First-principles data

hydroxylated α-cristobalite SiO2(101) (single silanols, 4.9 OH/nm²), reaction O-Mg(C5H5)* + H2O2 → O-Mg(OOH)* + CpH (co-reactant's ligand exchange; following O-H* + MgCp2 → O-Mg(C5H5)* + CpH; the grafted Mg is bonded to one O and one OH of the surface), 1.63 nm² supercell by transition-state theory on HSE06-D3(BJ)//r2SCAN+rVV10 with a ωB97M-V cluster correction (remark: r2SCAN+rVV10 missed its lab check on barriers; a lower path may exist; the products lie above the transition state) => lg(r/s⁻¹) per vacant site for reaction from the gas phase at 200 °C and 1 Torr 4.9, lg(r/s⁻¹) per vacant site for reaction from the gas phase at 300 °C and 1 Torr 4.3, lg(r/s⁻¹) per vacant site for reaction from the gas phase at 400 °C and 1 Torr 4.0, base-10 logarithm of the forward reaction rate constant (s⁻¹) from the adsorbed complex at 100 °C 6.5, base-10 logarithm of the forward reaction rate constant (s⁻¹) from the adsorbed complex at 200 °C 7.8, base-10 logarithm of the forward reaction rate constant (s⁻¹) from the adsorbed complex at 300 °C 8.6
Si(100)-2×1 with the dangling bond of every dimer atom saturated by one Cl, etch step Cl2(g) → Cl (held as an anion, near the surface but with no covalent bond to it) + Cl (on the site's own Si and its neighbour Si), with the surface's Si-Si (the named bond) parted (the first reaction of Cl2 near the Si-Si dimer bond of (*Si)2(*SiCl)SiCl; biaxially strained by -2%), 1.14 nm² surface cell by transition-state theory on HSE06-D3(BJ)//r2SCAN+rVV10 with a ωB97M-V cluster correction (remark: r2SCAN+rVV10 missed its lab check on barriers; another bond may react more easily) => log10 of the rate of passage through the TS in s⁻¹ per free site from the gas-phase reactant at 1 Torr and 25 °C -14.5, log10 of the rate of passage through the TS in s⁻¹ per free site from the gas-phase reactant at 1 Torr and 250 °C -7.2, log10 of the rate of passage through the TS in s⁻¹ per free site from the gas-phase reactant at 1 Torr and 600 °C -3.2, log10 k (k in s⁻¹, reaction from the adsorbed state, 25 °C) -7.1, log10 k (k in s⁻¹, reaction from the adsorbed state, 250 °C) 0.9
β-Si3N4(0001) with 6.0 OH and 6.0 NH per nm², reaction O-H* + WF6 → O-WF5* + HF (first ligand exchange), 1.50 nm² cell by transition-state theory on HSE06-D3(BJ)//r2SCAN+rVV10 (remark: r2SCAN+rVV10 missed its lab check on barriers; a lower path may exist) => lg(r/s⁻¹) per vacant site for reaction from the gas phase at 100 °C and 1 Torr -7.0, lg(r/s⁻¹) per vacant site for reaction from the gas phase at 200 °C and 1 Torr -5.4, lg(r/s⁻¹) per vacant site for reaction from the gas phase at 300 °C and 1 Torr -4.3, lg(r/s⁻¹) per vacant site for reaction from the gas phase at 400 °C and 1 Torr -3.5
Br-Ge(111) surface with each top Ge atom singly terminated, etch step Br2(g) → Br (on a further Br) + Br (on the site's neighbour Br and a further Br), with none of the surface's bonds parted (the first reaction of Br2 near the Ge-Ge back bond of (*Ge)3GeBr), 1.25 nm² surface cell by transition-state theory on r2SCAN+rVV10 (remark: this method missed its lab check on barriers; a lower path may exist; another bond may react more easily) => log10 of the rate of passage through the TS in s⁻¹ per free site from the gas-phase reactant at 1 Torr and 25 °C -31.1, log10 of the rate of passage through the TS in s⁻¹ per free site from the gas-phase reactant at 1 Torr and 250 °C -16.9, log10 of the rate of passage through the TS in s⁻¹ per free site from the gas-phase reactant at 1 Torr and 600 °C -9.2, log10 k (k in s⁻¹, reaction from the adsorbed state, 25 °C) -24.2, log10 k (k in s⁻¹, reaction from the adsorbed state, 250 °C) -8.7